Calculated properties

HSE06 hybrid DFT gives glassy Si0.43Y0.34Al0.23O1.72 (remark: a learned potential made the glass) a calculated band gap including tail states of 5.842 eV. r2SCAN meta-GGA gives glassy Si0.42Sr0.34Al0.24O1.54 (remark: a learned potential made the glass) a calculated band gap including tail states of 4.212 eV.